Calculated properties

With RPBE//r2SCAN+rVV10, we obtain for the etch step (*Si)2SiF2 + Br(g) → (*Si)SiBrF2 + *Si• (Br• breaking the Si-Si back bond; once the site has reacted with 1 F2) on Si(100)-(2×1):F with one F on each dimer atom (1.18 nm² slab cell) (remark: not checked against measurements; the path was followed in a higher electronic state; without the halogen atom's spin-orbit coupling) a reaction energy (from the separated reactants to the product) of -0.87 eV.
Calculations on the third TS in breaking the Si-O bond of the SiO<sub>2</sub> model cluster SiF<sub>3</sub>-OSi(OH)<sub>3</sub> with F⁻ ions in water (6 further explicit waters, etchant at 1 mol/L, associative path; at this point: H transfer) with ωB97M-V/SMD//B3LYP-D4 yield a Si-O Wiberg bond order (bond to the leaving group) of 0.55, an intrinsic atomic orbital charge on the central Si of 1.96 e and an intrinsic atomic orbital charge on the leaving O of -1.04 e.
With RPBE//r2SCAN+rVV10, we obtain for the reaction Sc* + NMe3(g) → Sc(NMe3)* at a top Sc atom (originally bonded to 5 F) on ScF3(100) at its fivefold site (1.62 nm² cell) (remark: not checked against measurements; includes a rearrangement of the surface) a reaction energy of the ligand's uptake of -0.54 eV.
Calculations on a C atom (bonded to 3 H and Al) of intact adsorbed AlMe2(OiPr) on clean W(110) (adsorption density 0.88 nm⁻²) with r2SCAN ΔSCF on r2SCAN+rVV10 geometries (remark: its lab check passed, but had no case like this; at best metastable, as a reacted form is lower) yield a core-level C 1s binding energy (from the Fermi level, calibrated to one measured line) of 283.35 eV.